compound & symmetry & method & volume per atom [Å3/atom] \\
\hline
trigonal MnCr$_{2}$VTe$_{6}$ & P$\bar{3}$1m, no. 162 & r²SCAN & 25 \\
CuCoB₂O₅ & P1̄, triclinic & r2SCAN+U & 10 \\
L10 NiPt & - & OFR2 & 13 \\
tetragonal Zn$_{2}$O(CN$_{2}$) & P$\bar{4}$m2, no. 115 & r2SCAN+rVV10 & 12 \\
tetragonal Fe$_{2}$Pd$_{3}$CuAl$_{6}$ & P4/mmm, no. 123 & r²SCAN & 13 \\
monoclinic Ca$_{2}$Pt$_{2}$O$_{5}$ & P2$_{1}$/m, no. 11 & r²SCAN & 12 \\
Ga5Ge3 & Cmcm & r²SCAN & 20 \\
monoclinic Y$_{2}$TaS$_{5}$ & P2$_{1}$/m, no. 11 & r2SCAN+rVV10 & 20 \\